MEAM (force field) predicts that a (001)-oriented surface of B11 ZrAg in P4/nmm, tetragonal (13.1 Å film) has a γ_surf of 2.54 J/m2. GW (G₀W₀@PBE) gives Tl3AsSe2S in Cm a theoretical bandgap of 0.77 eV. vdW-DF predicts that a Mn_Fe center (13-fold site) in Fe2P in P4/nmm, tetragonal (25% Mn) has an electronic density of states near the Fermi level (within about 0.4 eV) of 0.919 states/eV per atom, a spin polarisation of the electronic states near the Fermi level of -50.18 %, a total spin magnetic moment of the cell of 6.779 Bohr magnetons and a maximum local spin moment of 2.909 Bohr magnetons. Stillinger-Weber (force field) gives CdHgZn2S4 in Pm a K_0 of 83 GPa.